compound	case	functional	remark	initial-state contribution to the O 1s binding energy shift from the average over O atoms in the defect-free film [eV]	initial-state ΔBE(O 1s) vs. the same atom without the defect [eV]
amorphous-phase InGaZnO₄	O atom (bonded to 2 In, 1 Ga and 1 Zn; 3.98 Å from the defect) at interstitial H (charge -1; as H on metal; nearest metals In at 1.8 Å, In at 1.8 Å, Ga at 2.7 Å, Ga at 3.1 Å and In at 3.2 Å)	r2SCAN	not checked against measurements; a learned potential made the glass; usually not the lowest form at this charge; without the cell's charged background, about 0.2 eV higher per unit of positive charge; with the core hole its sign may differ	0.02	-0.02